First-principles data

r2SCAN-D4//ωB97X-D3(BJ) run on gas-phase pre-insertion complex of WBr5 and SiH2 leading to W(SiH2Br)Br4, doublet (remark: not checked against measurements; strong spin-orbit coupling is left out) finished: ΔH(298 K) relative to separated reactants = -137.1 kJ/mol